{"formula": "Sr2CuSi2O7", "sg": "P-42_1m", "case": "K-for-Sr substitution (KSr), 1 of 8 replaced", "xc": "vdW-DF-C09", "remark": "doubtful: the moment doesn't fit the electron count, so bands are partly filled on this k-mesh", "total spin magnetic moment of the cell [μB]": 4.546, "maximum local spin moment [μB]": 0.634}